Calculated properties

DFT-LDA gives tetragonal lead titanate in P4mm ((001) biaxial strain, ε = +3%) an average ε_∞ of 7.554 and a zero-frequency electronic refractive index (directional average) of 2.748. In experiments on unstrained PbTiO3 (P4mm), the electronic permittivity is 6.25. In experiments on unstrained PbTiO3 (tetragonal, P4mm), the refractive index is 2.75 (at 589 nm).
PBE+D2 predicts that ordered Sc0.25Al0.75N in P-43m has an average ε_∞ of 5.306, a zero-frequency electronic refractive index (directional average) of 2.304 and a birefringence n_∥ − n_⊥ relative to the optic axis of 0.000.